Computed values

According to PBEsol, MnRu5Al4 (space group P4/mmm) has a density of electronic states g(E) within roughly 0.4 eV on either side of the Fermi level of 0.705 states/eV per atom, a spin polarization near EF of 19.87 % and a largest on-site spin moment of 2.527 μB.

At the PBEsol level, the (001) surface of AgFeO2 (space group C2/c) (5.0 Å thick film) shows an E_surf of 0.5 J m⁻².

According to HSE06, the (11-20) surface of AlSiCN (space group P3m1) (9.3 Å thick film) has an average distance from each atom to its closest neighbor of 1.796 Å, a distance between the top and bottom atomic planes of the slab of 7.767 Å and a shortest nearest-neighbor distance of 1.671 Å.

According to HSE06, Sr3SeTe2 (space group Immm) has an average volume per atom of 35 Å³ per atom.

At the HSE12s level, a sheet of At (space group Cmce) (4 layers) shows a calculated minimum vertical band gap of 1.601 eV.

At the LDA level, the (010) surface of WIrO4 (space group Cmmm) (6.7 Å thick film) shows a work function φ of 5.4 eV.

According to HSE06, the point defect Sn_Sb in K4Cu2SbBi (space group Amm2) (1 of 4 replaced) (remark: doubtful) has a total spin moment ms of the cell of 0.500 μB and a largest on-site spin moment of 0.090 μB.

According to PBEsol, ZrTaCo4 (space group F-43m) has an enthalpy of formation of -0.3 eV atom⁻¹.

According to r2SCAN+rVV10, Zn3Mo2O9 (space group P2_1/m) (remark: doubtful: it includes the strain energy of another functional's geometry) has an enthalpy of formation of -1.9 eV atom⁻¹.

At the r2SCAN-L level, the neutral point defect Ga_As (site 3 of 3) in Ga6PAs5 (space group P-4m2) (24 atoms/cell) (remark: doubtful) shows a calculated largest energy gap near the Fermi level of 0.540 eV.

According to r2SCAN+D3(BJ), a 2D sheet of tetragonal SnO (3-layer stack) has an IP of 4.4 eV. Experimentally, SnO (P4/nmm) has an ionisation energy of 4.65 eV (film, p-type, measured in air, photoelectron spectroscopy in air).

According to sX-LDA, the (110) surface of In2AsBi (space group I-42d) (4.6 Å thick film) has an IP of 5.1 eV.

At the r2SCAN+SOC level, the (110) surface of ZrPtIn (space group F-43m) (9.0 Å thick film) (remark: doubtful: it includes the strain energy of another functional's geometry) shows an E_surf of 1.5 J m⁻².

At the PBEsol level, ScFe4Si2 (space group P4_2/mnm) shows a unit-cell parameter a of 6.794 Å and a unit-cell edge length c of 3.704 Å. Experimentally, ScFe4Si2 (P42/mnm) has a = 6.947, c = 3.796 Å (ZrFe4Si2 type, X-ray diffraction).

At the r2SCAN level, the (110) surface of RhInBi (space group F-43m) (20.5 Å thick film) shows a density of electronic states g(E) within roughly 0.2 eV on either side of the Fermi level of 0.458 states/eV per atom.

According to r2SCAN-L, the point defect Al_Mg in MgGa2 (space group I4/mmm) (1 of 9 replaced) (remark: doubtful) has a density of electronic states g(E) within roughly 0.4 eV on either side of the Fermi level of 0.388 states/eV per atom.

According to PBEsol, Pd4Te (space group P-42_1c) has an average volume per atom of 17 Å³ per atom.

At the r2SCAN level, the (11-20) surface of BaRh2Zn (space group R-3m) (8.8 Å thick film) shows an average distance from each atom to its closest neighbor of 2.616 Å, a distance between the top and bottom atomic planes of the slab of 6.998 Å and a shortest nearest-neighbor distance of 2.486 Å.

At the HSE06 level, the neutral point defect Tl_P in Pt5TlP (space group P4/mmm) (28 atoms per supercell, pure elements as reference) (remark: doubtful: it includes the strain energy of another functional's geometry) shows a formation energy E_f of 3.3 eV.

According to HSE06, the (010) surface of Ca2Zn3Al (space group Cm) (4.5 Å thick film) (remark: doubtful: it includes the strain energy of another functional's geometry) has an E_surf of 0.9 J m⁻².

According to LDA, Ti3MoCo2SiGe2 (space group Pm) (remark: doubtful: it includes the strain energy of another functional's geometry) has a formation energy referenced to the Amm2 phases of Ti3MoCo2Si3 and Ti3MoCo2Ge3 of 13.22 meV/atom.

According to r2SCAN+D3(BJ), a neutral P-on-In antisite in InGa2P3 (space group P2) (24-atom cell) has a calculated largest energy gap near the Fermi level of 0.332 eV and a calculated E_gap (HOMO-LUMO) of 0.000 eV.

At the PBEsol level, the (10-10) surface of Co2AuCuSn4 (space group P-3m1) (10.5 Å film) shows a density of electronic states g(E) within roughly 0.2 eV on either side of the Fermi level of 0.731 states/eV per atom.

At the HSE06 level, the (010) surface of ScIn2N3 (space group Immm) (7.0 Å thick film) shows an average distance from each atom to its closest neighbor of 2.260 Å, a distance between the top and bottom atomic planes of the slab of 4.635 Å and a shortest nearest-neighbor distance of 2.178 Å.